crystal & symmetry & system & method & remark & result \\
\hline
trinickel aluminide & Pm-3m, #221 & sulfur trapped by the nickel vacancy, S next to 8 Ni and 4 Al & r2SCAN & run without spin, though r2SCAN would give the crystal moments & d$_{min}$(S-Ni) 2.42 Å; d$_{min}$(S-Al) 2.67 Å; off-centre distance of sulfur from the closest ideal nickel site (vacated) 0.00 Å \\
HCOOH adsorbed on CH$_2$CHCH$_2$-precovered Ir(211) with 1.8 CH$_2$CHCH$_2$ per nm² & - & 1.09 nm² cell & optB88-vdW//rev-vdW-DF2 & the same calculation in rev-vdW-DF2 missed its lab check on clean surfaces & ΔE$_{ads}$ (negative for stable adsorption) -1.11 eV; change in adsorption energy relative to the clean surface (positive = weaker binding) 0.02 eV \\